DFT results

r2SCAN+D4 run on BiLa2O3Br3 in P21/m finished: magnetic moment per atom = 0.0 Bohr magnetons per atom
r2SCAN+rVV10 run on Na2CsBP2 in I4/mmm finished: magnetic moment per atom = 0.0 Bohr magnetons per atom
optB86b-vdW run on ZrCl in R-3m finished: magnetic moment per atom = 0.0 Bohr magnetons per atom
rev-vdW-DF2 run on CaPb2As2 in R-3m finished: magnetic moment per atom = 0.0 Bohr magnetons per atom
DFT (r2SCAN) run on Zn2YGe2 in I4/mmm finished: magnetic moment per atom = 0.0 Bohr magnetons per atom
r2SCAN+rVV10 run on Sn2GaTlSe6 in P1 finished: magnetic moment per atom = 0.0 Bohr magnetons per atom
DFT (r2SCAN) run on PdBa in Fm-3m finished: magnetic moment per atom = 0.0 Bohr magnetons per atom
DFT (r2SCAN) run on Co4Ca3Si4 in I-43m finished: magnetic moment per atom = 0.0 Bohr magnetons per atom